Within r²SCAN+rVV10, Fr3GeS3 (C2/m, #12) is found to have a mean Bader charge on francium atoms of 0.80 e, a mean Bader charge on germanium atoms of 1.05 e and a mean Bader charge on sulfur atoms of -1.15 e.

Within r²SCAN+rVV10, La3IrS2 (I4/mmm, #139) is found to have a mean Bader charge on lanthanum atoms of 1.58 e, a mean Bader charge on iridium atoms of -1.83 e and a mean Bader charge on sulfur atoms of -1.46 e.

Within r2SCAN meta-GGA, RbH3Cl4 (R-3c, #167) is found to have a mean Bader charge on rubidium atoms of 0.89 e, a mean Bader charge on hydrogen atoms of 0.40 e and a mean Bader charge on chlorine atoms of -0.52 e.

ScTi2Pt9 (P4/mmm, #123) was studied in r2SCAN meta-GGA, where its mean Bader charge on scandium atoms equals 1.72 e, its mean Bader charge on titanium atoms equals 1.70 e and its mean Bader charge on platinum atoms equals -0.57 e.